## NiSiP [F-43m]
SOGGA11 results
remark: without LO-TO splitting
highest optical phonon frequency at Γ: 234 cm-1

## W2CoIr3 [R-3m]
DFT-r2SCAN results
remark: not the ground state
magnetization M: 0.38 Bohr magnetons per atom

## Sc2In2AlN5 [C2/m]
DFT-PBEsol results
total (electronic + ionic) dielectric constant: 46.2

## Al3B2As5 [Imm2], -3% biaxial strain in the (100) plane
DFT-HSE06 results
longest As–neighbour distance in the first coordination sphere: 2.400 angstrom
strain perpendicular to the (100) plane: 1.715 %